{"compound": "a free-standing (001) film of 8 cation layers cut from polar orthorhombic (Pca21) Hf0.5Zr0.5O2", "system": "polar axis c, Hf and Zr in alternate planes, 1×2 cell, with 1 × (O²⁻ added on the positive face and O²⁻ taken off on the negative face) per 53 Å² cell", "method": "one-shot HSE06 on r²SCAN+rVV10 orbitals and geometries", "remark": "not checked against measurements; rough, as the bare film leaves this phase", "reaction energy ΔEr for placing charges on the bare slab's two surfaces (per pair, exothermic if negative) [eV]": 3.402}
{"compound": "BN", "space_group": "F-43m", "system": "Ni on B's site at the perfect screw dislocation, Burgers vector 1/2⟨110⟩, line along ⟨110⟩, lowest core structure found, one defect per 10.2 Å of line", "method": "r2SCAN", "remark": "this method missed its lab check in Si", "defect–dislocation binding energy for q = -1, positive for attraction [eV]": 2.07, "defect–dislocation binding energy for q = 0, positive for attraction [eV]": 1.88}
{"compound": "reconstruction of clean monoclinic HfO2(001) in which S was then put in place of O at 2.8 per nm²", "system": "recoil ejection of HfS from the surface, HfS with its bridging ligands kicked collectively along the outward normal, 4 Hf–O + 1 Hf–S + 1 S–Hf bonds to the surface, Hf depth 1.16 Å below the top atom, cell area 1.06 nm², 0 K", "method": "r2SCAN", "remark": "on a coarse k-mesh that may miss the band edges", "calculated energy gap of the slab prior to the recoil event [eV]": 3.25}
{"compound": "hydroxylated (101) face of α-cristobalite SiO2 with 4.9 OH nm⁻² present as single silanols", "system": "band of the antisymmetric deformation of CH3 bonded to N (the higher in wavenumber of 2 such; one mode per cell) at the reacting site before the step O-Hf(NEtMe)(OH)2* + H2O → O-Hf(OH)3* + HNEtMe (earlier: Hf(NEtMe)4 binds at O-H and loses NEtMe as HNEtMe, then H2O replaces the grafted group's NEtMe with OH, releasing HNEtMe (twice)), simulation cell of 1.6 nm²", "method": "rev-vdW-DF2", "remark": "not checked against measurements", "out-of-plane IR intensity per cell [km/mol]": 5.1}
{"compound": "hexagonal Ru", "space_group": "P6_3/mmc", "system": "substitutional-interstitial Si-O pair (Si on the Ru site), separated by 3.19 Å, 2 host atoms adjacent to both, 4 Ru around O, 96-site supercell", "method": "r2SCAN", "nearest O–Ru separation [Å]": 1.88}
{"compound": "a Si vacancy with added 4 H near the interface of Si4O5N2 on Si(001)", "system": "3.4 Å into the Si from interface 1", "method": "HSE06", "remark": "one site in one model; a nearby site is lower; a lower state of another sort isn't counted; not checked against measurements", "Eb(4 H), free-atom reference, positive if bound, EF at EV(Si) [eV]": 12.56, "dissociation energy into 4 free H atoms, Fermi level at the CBM of Si [eV]": 12.24}
{"compound": "the reaction Ni(iPr-amd)2* → Ni(iPr-amd)* + iPr-amd* on Al/Ni-terminated NiAl(110) precovered with 7.3 CH3 per nm²", "system": "1.64 nm² cell, iPr-amd: N,N'-diisopropylacetamidinate", "method": "r²SCAN+rVV10//rev-vdW-DF2", "remark": "the same calculation in rev-vdW-DF2 missed its lab check on clean surfaces' barriers; the barrier may be too high, as the path starts above the reactants' lowest state; only an estimate, as no saddle converged", "barrier height from the adsorbed reactant to the transition state [eV]": 2.50, "saddle-point energy with respect to the gaseous reactant [eV]": 1.27}
{"compound": "post-reaction complex of the ligand exchange NiHCl + AlH3 → NiH2 + AlH2Cl in the gas phase", "system": "on the triplet surface", "method": "ωB97X-D3(BJ)", "distance between the Ni and Cl atoms whose bond is broken in the reaction [Å]": 3.82, "Ni-Cl MBO (bond broken on reaction)": 0.02, "distance between the Al and H atoms whose bond is broken in the reaction [Å]": 1.74, "Al-H MBO (bond broken on reaction)": 0.51, "Ni–H distance (bond formed in the reaction) [Å]": 1.66, "Ni–H Mayer BO (bond made in the reaction)": 0.46}
{"compound": "near-interface interstitial O atom in the HfO2-on-GaN(0001) stack", "system": "GaN(0001) Ga-face/amorphous HfO2, interface 1, 3.5 Å into the HfO2, bonds to 3 Hf + 1 O (q = 0), to 4 Hf (q = -2)", "method": "HSE06", "remark": "one site in one model; a metastable level; includes a wider rearrangement of the stack; not converged with the cell's size; this method missed its lab check", "thermodynamic charge-state transition energy (-1/-2) measured from the valence band top of amorphous HfO2 [eV]": 1.00, "trap level (-1/-2) below EC of a-HfO2 [eV]": 4.56}
{"compound": "the reactant complex of the gas-phase ligand exchange WO(CH3)Cl3 + Al(CH3)3 → WO(CH3)2Cl2 + Al(CH3)2Cl", "system": "singlet", "method": "ωB97M-V//ωB97X-D3(BJ) (ωB97X-V for some structures)", "remark": "not checked against measurements", "H(298 K) − ΣH(free reactants, 298 K) [kJ mol⁻¹]": -38.9}
{"compound": "bare rutile TiO2(110)", "system": "ordered monolayer of the carboxylic acid C13H23F3O2 (R-COOH → RCOO* + H*, R = 12,12,12-trifluorododecyl, H* on a surface anion)", "method": "rev-vdW-DF2", "remark": "this kind of calculation missed its lab check; sensitive to the slab's thickness; at one density or more, not every molecule is bonded to the surface; at one density or more, protons moved, so the layer isn't quite the equation's product", "grafting density σ with minimum energy per molecule (σ = 2.61, 3.49 or 3.92) [molecules/nm²]": 2.61}
{"compound": "Ir(acac)3* → Ir(acac)2* + acac* step on iridium (211) bearing 5.5 adsorbed CH3 per nm²", "system": "1.82 nm² cell, acac: acetylacetonate", "method": "RPBE//rev-vdW-DF2", "saddle-point energy with respect to the gaseous reactant [eV]": 6.04}
{"compound": "cubic GaAs", "system": "complex formed by N replacing As and Zn replacing Ga, charge -1, C3v symmetry, local vibrational mode: the highest of 2, 2-fold degenerate", "method": "r2SCAN", "isotopic shift in harmonic frequency on replacing the defect's ¹⁴N with ¹⁵N [1/cm]": -15.6}
{"compound": "a single Cu adatom on Pt(111) with a quarter monolayer of I", "method": "transition-state theory on PBEsol", "remark": "not checked against measurements; the search for paths was incomplete; the added element's arrangement is assumed; the prefactor is assumed, and may be tenfold off", "hopping rate per path in the easiest direction at 25 °C [s⁻¹]": 7e+06, "hopping rate per path in the easiest direction at 100 °C [s⁻¹]": 1.4e+08, "hopping rate per path in the easiest direction at 250 °C [s⁻¹]": 4.4e+09, "hopping rate per path in the easiest direction at 400 °C [s⁻¹]": 3.2e+10}
{"compound": "BP (F-43m) with a substitutional germanium concentration of 1.3×10²¹ cm⁻³ (3.12% of the boron sublattice)", "system": "periodic dopants in charge state q = 0, undoped lattice parameters from r2SCAN, w/o SOC", "method": "r2SCAN", "remark": "not checked against measurements", "EF − EC [eV]": 0.279}
{"compound": "amorphous In-Ga-Zn-O (In:Ga:Zn = 3:2:1)", "system": "O atom (bonded to 2 In, 1 Ga and 1 Zn; 3.84 Å from the defect) at an O vacancy (charge 0; the missing O was bonded to 1 In, 1 Ga and 2 Zn; nearest metals In at 1.7 Å, Zn at 1.9 Å, Zn at 2.2 Å, Ga at 2.6 Å and In at 3.6 Å)", "method": "r2SCAN", "remark": "such values missed their lab check; a learned potential made the glass; includes a lasting rearrangement of the glass", "¹⁷O quadrupole coupling constant (C_Q) [MHz]": -2.75, "EFG asymmetry parameter η": 0.56}
{"compound": "pristine NiO(100) surface", "system": "reaction Ni* + 2 HCl(g) + 2 PMe3(g) → Ni vacancy holding 2 H + NiCl2(PMe3)2(g) at a top Ni atom (originally bonded to 5 O), cell area 1.38 nm²", "method": "HSE06-D3(BJ)//r²SCAN+rVV10", "remark": "not checked against measurements; another spin state is close in energy", "overall reaction energy per removed atom [eV]": -2.30}
{"compound": "rhombohedral BaTiO3", "space_group": "R3m", "system": "Zn replacing Ti", "method": "HSE06", "remark": "a charge may not be stable", "most positive stable charge state [e]": 2}
{"compound": "2H-AlN", "system": "K replacing Al, net spin moment: 1 μB for charge -1, 0 μB for charge -2", "method": "DD-r²SCAN", "remark": "from an extrapolated curve; such barriers missed their lab check, and real ones can be far lower", "classical hole capture barrier at charge -2 from the configuration coordinate diagram [eV]": 1.17}
{"compound": "Sr-substituted polar orthorhombic Hf0.5Zr0.5O2 with Sr on 3.12% of cation sites and 1.56% of the O sites vacant to compensate it", "system": "(001) layer under equibiaxial strain of +1%, one Zr16Hf15SrO63 special quasi-random cell, domain-wall-free switching through Pbcm with oxygen displaced across the cation layers", "method": "LDA", "remark": "the same calculation in r2SCAN+rVV10 missed its lab check; real films switch at far lower fields", "intrinsic switching field from the maximum slope of the energy path, forward [MV/cm]": 16.9, "Ec (intrinsic, max. path slope, backward) [MV/cm]": 16.9}
{"compound": "Ge atom dissolved interstitially in amorphous W36Si14N50", "system": "initial guess: largest voids, structure relaxed, mean across sites", "method": "r2SCAN", "remark": "this method missed its lab check; a learned potential made the glass; the glass settled further at some sites; single hops understate the barrier to diffusion", "smallest single-jump activation barrier [eV]": 1.20, "E_sol at the TS of the minimum-barrier hop (vs. bulk Ge) [eV]": 1.93}
{"compound": "non-crystalline In-Ga oxide of metal composition In:Ga = 1:2", "system": "O atom (bonded to 1 In and 2 Ga; 3.52 Å from the defect) at interstitial H (charge -1; as H on metal; nearest metals Ga at 1.5 Å, Ga at 2.5 Å, Ga at 3.0 Å, Ga at 3.1 Å and Ga at 3.3 Å)", "method": "HSE06 on r²SCAN geometries", "remark": "such values missed their lab check; a learned potential made the glass; usually not the lowest form at this charge", "¹⁷O quadrupole coupling constant (C_Q) [MHz]": 6.50}
{"compound": "amorphous In-Ga-Zn oxide (In:Ga:Zn = 1:4:1)", "system": "O atom (neighbours Ga at 1.86 Å (which has 4 O), Ga at 1.91 Å (5 O), In at 2.17 Å (5 O)), defect-free, quenched sample 3, 1 eV broadening, energy scale calibrated to ZnO's measured peak", "method": "r²SCAN with half a core hole", "remark": "such values missed their lab check; a learned potential made the glass", "X-ray absorption onset E_onset at the O K edge (0.25 Mb criterion) [eV]": 531.99, "O K-edge XAS centroid (528–548 eV) [eV]": 539.18, "energy position of peak 1 of 3 in the O K-edge X-ray absorption near-edge structure [eV]": 535.2, "O K-edge absorption peak energy (2nd of 3 peaks) [eV]": 540.8, "O K-edge photoabsorption peak location (no. 3 of 3) [eV]": 545.7}
{"compound": "unsupported 6-cation-layer slab model of the rutile (P42/mnm) GeO2 (101) surface", "system": "2×1 cell of 46 Å² with 2 (O → 2 F) exchanges per face", "method": "r²SCAN+rVV10", "remark": "not checked against measurements", "CN_eff (cation layer 1 from the surface, two-face average)": 5.1, "CN_eff (cation layer 2 from the surface, two-face average)": 6.0, "CN_eff (cation layer 3 from the surface, two-face average)": 6.0}
{"compound": "cubic AuAl2", "space_group": "Fm-3m", "system": "vacancy-mediated migration of Ca, substitutional on the Al site, paired with V_Al", "method": "r2SCAN", "net Bader charge of the Ca atom in the transition state [e]": 1.38, "Ca magnetic moment at the saddle point [Bohr magnetons]": 0, "relaxation volume at the saddle point [Å^3]": 12.0, "shortest Ca-Au interatomic distance at the saddle point [Å]": 2.75, "shortest Ca-Al interatomic distance at the saddle point [Å]": 3.12}
{"compound": "Ni_Si at the (112)[1-10] symmetric tilt grain boundary in C11b WSi2", "system": "one solute per 0.82 nm² of boundary area", "method": "RPBE", "remark": "not checked against measurements", "change in ideal work of separation per segregant atom, Rice-Wang thermodynamic model, segregant at its most favourable site on either fracture surface (negative if embrittling) [eV]": 0.68}
{"compound": "diamond-cubic Ge", "space_group": "Fd-3m", "system": "complex formed by a substitutional N impurity and a substitutional Sn impurity, at the measured lattice, charge 0, C3v symmetry, local vibrational mode: the highest of 2", "method": "RPBE", "vibrational wavenumber in the harmonic approximation using a cell with 64 sites and a single k point [1/cm]": 417}
{"compound": "gaseous ZrF3Cl", "system": "name: chlorotrifluorozirconium", "method": "binary-encounter-Bethe (BEB) theory on G0W0 levels//ωB97X-D3(BJ)", "remark": "not checked against measurements", "maximum of the total ionization cross section σ_ion(E) for electron collisions [Å²]": 10.3, "electron impact energy at maximum σ_ion [eV]": 96}
{"compound": "bare Cu2O(111)", "system": "reaction Cu* + TaCl5(g) → [1 Ta in Cu's place, with 4 Cl adsorbed]* + CuCl(g) at a top Cu atom (originally bonded to 1 O), 1.24 nm² cell", "method": "HSE06-D3(BJ)//r²SCAN+rVV10", "remark": "not checked against measurements; a state may be metastable; another spin state is close in energy; its electronic state is in doubt; the new atom lies far from the old one's site", "energy of reaction for the conversion [eV]": -1.83}
{"compound": "amorphous In-Ga-Zn-O (In:Ga:Zn = 2:1:3)", "system": "In atom (with a share of the trapped electrons; neighbours O at 2.14, 2.16, 2.22 and 2.56 Å; nearest metal Zn at 2.81 Å; 1.44 Å from the defect) at an O vacancy (charge 0; the missing O was bonded to 1 In and 3 Zn; nearest metals In at 1.4 Å, Zn at 1.9 Å, Zn at 2.0 Å, Zn at 2.2 Å and Zn at 3.2 Å)", "method": "r2SCAN", "remark": "a learned potential made the glass", "number of s electrons gained within the atom's sphere on introducing the defect": 0.15}
{"compound": "tetragonal PbTiO3", "system": "Pd replacing Ti", "method": "r2SCAN", "Bader charge on Pd for defect charge state q = 0 [e]": 1.53, "Bader charge on Pd for defect charge state q = -1 [e]": 1.28, "Bader charge on Pd for defect charge state q = -2 [e]": 0.98, "Bader charge on Pd for defect charge state q = -4 [e]": 0.20}
{"compound": "adsorbed rhenium cluster of 4 atoms on single-layer WS2", "system": "no chemical reaction with the support", "method": "r²SCAN+rVV10", "remark": "this method missed its lab check; rests on an intact structure that is metastable against reacting with the surface", "E_upright/heaped − E_flat [eV]": -1.18}